Computed values

formula; symmetry; case; theory; remark; result
pristine tungsten (110) substrate; -; "C atom (in C5MoO5; bonded to O and Mo, and to 3 W of the surface; C-O 1.39 Å, C-Mo 2.22 Å, C-surface W 2.12 to 2.23 Å) of the adsorbed product of the step Mo(CO)6 → Mo(CO)5* + CO*, adsorbate coverage of 0.88 per nm²"; PBEsol ΔSCF on r²SCAN+rVV10 geometries; "not checked against measurements; the product may have lower forms"; core-level C 1s binding-energy shift (relative to C bonded to O and Mo in gaseous hexacarbonylmolybdenum, after adding the adsorbate-free surface's work function) -3.98 eV
atomic H adsorbed on Ru(0001) precovered with 1.3 cymene per nm²; -; 1.59 nm² cell, cymene: p-cymene; rev-vdW-DF2; this method missed its lab check on clean surfaces; formation energy (against H2(g)) -0.63 eV
the gas-phase dissociative ionization e⁻ + OiPr → MeCHO + CH3⁺ + 2 e⁻; -; parent molecule: isopropoxyl radical; CCSD(T)//ωB97X-D3(BJ); not checked against measurements; thermochemical threshold energy at 0 K 10.02 eV
La_Zr–V_O pair at the 180° domain wall lying in the (100) plane of the polar o-phase (Pca2₁) of ZrO2; -; with the tetragonal pattern reversed and the polar layers in register, charge +1, defect at (0, 0, 0) and (0.25, -0.25, 0.25) of the non-polar parent's cell, 3-fold O site, one defect per 51 Å² of wall; r²SCAN+rVV10; -; "shortest bond of La (at its best place at the wall) 2.22 Å; Bader charge of La (at its best place at the wall) 2.13 e; shortest bond of La (in its preferred domain) 2.19 Å; Bader charge of La (in its preferred domain) 2.11 e"
quartz (O2Si); P3221; substitutional B on the Si site (B_{Si}), total magnetic moment 2 μB for q = +1 and 1 μB for q = 0, metastable configuration at q = 0; HISS; the same atoms are lower as another defect; "mass-weighted displacement ΔQ between the charge states (+1/0) 3.98 amu^½ Å; largest displacement of an atom between the charge states (+1/0) 0.50 Å"
gas-phase reaction Ca(NMe2)2 → Ca(NMe2) + NMe2; -; -; PBE0-D3(BJ); -; "Ca-N distance to the leaving ligand in the reactant 2.145 Å; total Wiberg-Mayer bond order to the leaving ligand 0.36; relaxed force constant of the bond that breaks 180 N/m; Bader charge on the leaving ligand in the reactant -0.77 e; electronic dissociation energy to unrelaxed fragments 257 kJ/mol"
bare C54-phase TiSi2(001); -; "reaction C4H7O* → C3H7* + CO* at a full inhibitor layer of butanal (bound by butanal → C4H7O* + H*; 3.8 per nm²), 1.57 nm² of surface per supercell"; transition-state theory on r²SCAN+rVV10; "this method missed its lab check on layers' densities and losses; the products may lie far above their lowest places; the slab has a lower form"; log10 of the reverse rate constant in s⁻¹ (250 °C) 11.8
non-crystalline InGaZnO4; -; O atom (bonded to 1 In and 3 Ga at 1.89 to 2.36 Å), pristine, quenched model 6; HSE06 on r²SCAN geometries; "such values missed their lab check; a learned potential made the glass"; quadrupole coupling C_Q of ¹⁷O -3.31 MHz
rhombohedral GeTe; -; interstitial Ni (Ni_{i}); DD-RSH-CAM; -; "distance from the Ni atom to its nearest neighbour, Te (charge +2) 2.68 Å; distance from the Ni atom to its nearest neighbour, Te (charge +1) 2.62 Å"
amorphous SiO_x (x = 1.5) in a supercell of composition Si44O66; -; one H2O molecule, at the bottleneck of one simulation cell, within a ring of 7 Si and 5 O, centered 2.29 Å from the nearest atom of the unperturbed glass, shortest contact H···O 1.67 Å; r²SCAN on r²SCAN+rVV10 geometries; "not checked against measurements; the glass is a bond-switching model"; "barrier to permeation (highest point of the easiest path through the glass, relative to the free gas) 0.42 eV; barrier to diffusion (highest point of the easiest path through the glass, relative to the lowest site) 0.90 eV"
gaseous Mn(C5H4tBu)2; -; from the crystal with space group P21/c, 2 formula units per primitive cell; rev-vdW-DF2; -; "dipole moment 0.50 D; mean Mn-C bond length 2.109 Å"
Si; -; interstitial In diffusion, path: the lowest for long-range travel, charge +1; r2SCAN meta-GGA; "a rival form or path lies close; this method missed its lab check"; "migration volume (positive if pressure raises the barrier) 3.2 Å³; slope of the migration barrier with tensile biaxial strain in the (001) plane (minimum over orientations) -38 meV/%; slope of the migration barrier with tensile biaxial strain in the (001) plane (maximum over orientations) 1 meV/%; slope of the migration barrier with tensile strain under uniaxial stress along [110] (minimum over orientations) -36 meV/%; slope of the migration barrier with tensile strain under uniaxial stress along [110] (maximum over orientations) 36 meV/%"
ion-pair dissociation channel e⁻ + C2H4 → CH2⁻ + CH2⁺ + e⁻ (gas phase); -; parent molecule: ethylene; B2GP-PLYP-D3(BJ)//ωB97X-D3(BJ); not checked against measurements; thermochemical threshold energy at 0 K 17.03 eV
the reaction Al(acac)I* → AlI* + acac* on Al/Rh-terminated RhAl(110); -; acac: acetylacetonate; harmonic transition-state theory on optB88-vdW//rev-vdW-DF2; "the same calculation in rev-vdW-DF2 missed its lab check on barriers; a pose with a barely broken bond is lower"; "log10 of the forward rate constant in s⁻¹ (200 °C) -3.9; log10 of the forward rate constant in s⁻¹ (300 °C) -0.9; log10 of the forward rate constant in s⁻¹ (400 °C) 1.2"
the reaction AlHCl2* → AlCl2* + H* on Al/Ni-terminated NiAl(110); -; -; harmonic transition-state theory on optB88-vdW//rev-vdW-DF2; the same calculation in rev-vdW-DF2 missed its lab check on barriers; "log10 of the forward rate constant in s⁻¹ (200 °C) 12.8; log10 of the forward rate constant in s⁻¹ (300 °C) 12.9; log10 of the forward rate constant in s⁻¹ (400 °C) 12.9; log10 of the backward rate constant in s⁻¹ (300 °C, per site at unit coverages) 11.7; log10 of the reaction probability per collision from the gas (300 °C) 0.0"
cubic CaF2; -; interstitial W (W_{i}); r²SCAN with HSE06 band edges; "a lower state may be missing; the guest may have taken a host atom's site; spin-orbit coupling matters here, and is left out; less sure for a partly filled d or f shell; an unsure finite-size correction; the carriers may be the host's own; a charge may not be stable; the host's gap may be too narrow"; "transition level above valence band (+5/+4) 1.15 eV; transition level below conduction band (+5/+4) 8.30 eV"
β-N4Si3; -; substitutional Ti on the Si site neighboring interstitial H (Ti_{Si}–H_{i}), charge 0, spin 1/2, about Cs symmetry, nucleus: Si with 4 N at 1.73 to 1.74 Å, 4.64 Å from the atom with the most spin; r²SCAN on HSE06 geometries; -; net spin on the atom (in its Voronoi cell) 0.002 electrons
TiN(111), with a full layer of NH in the places of the next N; -; reaction N-H* + MoO2Cl2 → N-MoO2Cl* + HCl (first ligand exchange), slab model with a 0.93 nm² lateral cell; RPBE//r²SCAN+rVV10; "not checked against measurements; other bonds change too"; reaction energy (from the separated reactants to the adsorbed products, before desorption) 0.14 eV
4H-SiC; P63mc; interstitial B, 4H polytype, charge +3, no free-carrier scattering, 1e20 defects/cm³, averaged over directions; HSE06 (partly with r²SCAN force constants) + T-matrix and Boltzmann transport; "the same calculation in r2SCAN missed its lab check on dopants that give free carriers; the defect's scattering is probably a little low; from a small supercell, whose images affect the defect strongly"; lattice thermal conductivity at 300 K (with only the defect's force-constant change, as if it had no mass) 349 W/(m K)
nitrogen incorporated in place of oxygen in an amorphous In-Zn-O network (In-to-Zn ratio of 2 to 1); -; O position with first-shell In at 2.04, 2.05, 2.11 Å in the undefected host, EF at the CB minimum, (1/2)N2 and (1/2)O2 as energy references; HSE06 hybrid DFT; "a learned potential made the glass; not checked against measurements, and a related check on crystals missed; one site in one model"; formation energy (charge -1) 4.29 eV
aqueous cleavage of the Si-Si bond of SiH2-SiH2 in the ring SiH2(SiH2)3 (a cluster model of amorphous silicon) by F⁻; -; 3 extra explicit H2O, [etchant] = 1 M, associative pathway; PBE0-D3(BJ)/SMD//B3LYP-D4; "this method missed its lab check; no saddle was found, so a constrained structure stands in for it"; Gibbs energy of the third transition state relative to the separated reactants (Si-O forms, 25 °C) 47.0 kJ/mol
gas-phase reaction Cu(P(CH3)3)Cp → CuCp + P(CH3)3; -; -; a collision-limit estimate on ωB97M(2)//PBE0-D3(BJ) with Lindemann falloff; not checked against measurements; log10 of an upper bound on the rate constant in s⁻¹ (300 °C, in 100 Pa of N2) -3.5
a free-standing (110) film of 8 cation layers cut from polar orthorhombic (Pca21) HfO2; -; polar axis c, at -1.5% biaxial strain, bare; r²SCAN+rVV10; not checked against measurements; "mean cation Bader charge in cation layer 1 (counted from the surface, mean of both faces) 2.57 e; mean cation Bader charge in cation layer 2 (counted from the surface, mean of both faces) 2.64 e; mean cation Bader charge in cation layer 3 (counted from the surface, mean of both faces) 2.65 e; mean cation Bader charge in cation layer 4 (counted from the surface, mean of both faces) 2.66 e"
gas-phase reaction CH3CH(CH3)NCH2 → CH3CHCH2 + CH2NH; -; -; PBE0-D3(BJ); not checked against measurements; "reaction enthalpy at 298 K 103.3 kJ/mol; reaction entropy at 298 K and 1 bar 172 J/(mol K)"